formula  symmetry  system  functional  remark  result
anatase-type TaNO  -  (1 1 0) surface, 9.7 Å film  HSE06  -  EA 3.82 eV
tetragonal Ti3Ru2Cu  P4/mmm, no. 123  (1 0 1) surface, 8.7 Å film  r²SCAN  -  calculated energy gap 0.00 eV
L12 Ag3In  -  mercury replacing indium (Hg_In), 1 in 8  PET-OMat-S (machine-learned potential)  -  energy of substitution 0.22 eV
hexagonal LuPdPb  P-62m, no. 189  -  HSE06  -  calculated energy gap 0.00 eV
monoclinic Hf3MoC2N2  C2, no. 5  -  GGA-PBEsol  -  DOS near E_F (about ±0.4 eV) 0.325 states/eV per atom
trigonal TiMo2Si2C5  P3m1, no. 156  gallium replacing silicon (Ga_Si) (site 1 of 2), 1 in 8  MS-PBEl  doubtful: it includes the strain energy of another functional's geometry  energy of substitution 1.34 eV
In3GaTeSe3  Pm  -  r2SCAN+D3(BJ)  -  electron effective mass 0.12 m_0
orthorhombic KCd2F5  Immm, no. 71  bromine replacing fluorine (Br_F) (3-fold site), 1 in 20  LDA  doubtful: it includes the strain energy of another functional's geometry  energy of substitution 2.86 eV
hexagonal Fe3Al2Ge  P63/mmc, no. 194  -  r²SCAN  -  cell length a 4.873 Å; c lattice constant 7.561 Å; calculated density 6.281 g cm⁻³; average nearest-neighbour interatomic distance 2.497 Å; minimum distance between any two atoms 2.361 Å
TaWN2  P3m1  Se substituting for N (next to 4 W), 25% Se  vdW-DF3-opt1  -  DOS near E_F (about ±0.4 eV) 0.441 states/eV per atom
rhombohedral ZrAuCuNi3  R3m, no. 160  -  GGA-PBEsol  -  formation energy referenced to the F-43m phases of ZrAuCu4 and ZrAuNi4 -2.717 meV/atom
orthorhombic RuRhPtAl3  Amm2, no. 38  (0 1 0) surface, 8.3 Å film  GGA-PBEsol  -  calculated energy gap 0.00 eV
tetragonal BeCu2I4  I-42m, no. 121  -  HSE06  -  calculated largest energy gap near the Fermi level 3.728 eV; calculated HOMO-LUMO energy gap ΔE_HL 3.728 eV
monoclinic Ag2HgGeS3Te  Cm, no. 8  -  HSE06  -  calculated largest energy gap near the Fermi level 0.830 eV; calculated HOMO-LUMO energy gap ΔE_HL 0.830 eV
monoclinic TiHf2TaSe8  C2/m, no. 12  -  r2SCAN+D3(BJ)  -  DOS near E_F (about ±0.4 eV) 0.345 states/eV per atom
trigonal InBSb2  P3m1, no. 156  -  r²SCAN  -  V/N 26.0 A^3/atom
orthorhombic SrV3O7  Pmmn, no. 59  -  DD-r2SCANH  -  calculated largest energy gap near the Fermi level 4.454 eV; calculated HOMO-LUMO energy gap ΔE_HL 4.454 eV; largest atomic spin magnetic moment 1.041 μ_B
Cs2MoF6  P-3m1  neutral H interstitial, 27-atom cell  vdW-DF2  -  calculated largest energy gap near the Fermi level 3.708 eV; calculated HOMO-LUMO energy gap ΔE_HL 0.000 eV
tetragonal LiHg2AlSe4  I-4, no. 82  neutral interstitial aluminum (Al_i), 40-atom cell, from the pure elements  r2SCAN+SOC  doubtful: it includes the strain energy of another functional's geometry  defect formation enthalpy ΔH_f 1.53 eV
orthorhombic TiV2SnO  Cmcm, no. 63  -  GGA-PBEsol  -  enthalpy of formation -0.96 eV atom⁻¹
NbMo7  P4/mmm  Ti substituting for Mo (site 1 of 4), 1 in 28  GAM  -  DOS near E_F (about ±0.4 eV) 0.517 states/eV per atom
orthorhombic La4PSbAs2  Cmmm, no. 65  -  LDA  -  calculated energy gap 0.00 eV
hexagonal Y3Rh2Au3  P-62m, no. 189  (10-10) surface, 6.2 Å film  r²SCAN  -  DOS near E_F (about ±0.2 eV) 0.512 states/eV per atom
tetragonal BaAu2InBi  I-4m2, no. 119  -  PET-OMat-S (machine-learned potential)  -  stiffness matrix element C44 17.59 GPa; ν_VRH 0.356; longitudinal sound speed in the polycrystalline material 2.791 km s⁻¹; transverse sound velocity v_t of the polycrystalline aggregate 1.321 km s⁻¹; Debye temperature (elastic) 144.4 K
ScRh4Ga3  R-3m  (10-10) surface, 6.2 Å film  GGA-PBEsol  -  surface energy 1.99 J m-2
tetragonal Ag4Br3I  I-42m, no. 121  neutral missing iodine atom (v_I), 32-atom cell  GGA-PBEsol  doubtful  total spin moment per cell 0.212 μ_B; largest atomic spin magnetic moment 0.009 μ_B
tetragonal AuSnBi2  P4/nmm, no. 129  antimony replacing bismuth (Sb_Bi) (5-fold site), 1 in 16  WC  -  DOS near E_F (about ±0.4 eV) 0.554 states/eV per atom
monoclinic LaCuS2  P21/c, no. 14  antimony replacing sulfur (Sb_S) (3-fold site), 1 in 16  HSE06  doubtful: it includes the strain energy of another functional's geometry  energy of substitution 3.02 eV
monoclinic Tl2RuCl2Br4  C2/m, no. 12  (0 0 1) surface, 5.8 Å film  r²SCAN  -  largest atomic spin magnetic moment 1.422 μ_B
monoclinic TiPt3S3Se5  Cm, no. 8  neutral sulfur on the selenium site (S_Se) (site 2 of 5), 24-atom cell, from the pure elements  PET-MAD-S 1.6+D3(BJ) (machine-learned potential)  -  defect formation enthalpy ΔH_f -0.19 eV
hexagonal Mg3ZnAl3  P63/m, no. 176  (10-11) surface, 7.7 Å film  AM05  -  calculated energy gap 0.00 eV
hexagonal Zr12C6AsP2Se3  P-62m, no. 189  -  SevenNet-0 (machine-learned potential)  -  polycrystalline shear modulus in the Voigt-Reuss-Hill approximation 75.78 GPa; E_VRH 195.3 GPa; highest Γ-point phonon frequency of the simulation cell 429.2 1/cm; formation energy referenced to the P-6m2 phases of Zr4C2PSe and Zr4C2AsSe 2.526 meV/atom; ν_VRH 0.288; longitudinal sound speed in the polycrystalline material 6.271 km s⁻¹